First-principles data

| Crystal | Case | Method | Remark | Integrated IR absorption intensity per cell, summed over both in-plane polarisations [km/mol] |
|---|---|---|---|---|
| low-cristobalite SiO$_{2}$(101) (NH$_{2}$ coverage: 4.9 nm⁻²) | band of the scissor of CH2 bonded to C and N (mixed with the antisymmetric deformation of CH3 bonded to N; antisymmetric deformation of CH3 bonded to C; 2 modes per cell) at the reacting site after the step N-H* + Hf(NEtMe)4 → N-Hf(NEtMe)3* + HNEtMe, 1.6 nm² per periodic cell | PBEsol | not checked against measurements; one of several forms of this termination; the product may have lower forms; rough, from few k-points | 5.3 |
| otherwise H-passivated (110) surface of Si | band of the bend of SiH bonded to three Si (mixed with the wag of PH2 bonded to Si; 7 modes per cell) at the reacting site after the step PH3(g) → PH2* + H* (at two bonded surface atoms (bare Si and bare Si)), 1.3 nm² per periodic cell | PBEsol | not checked against measurements; the product may have lower forms; rough, from few k-points | 1700 |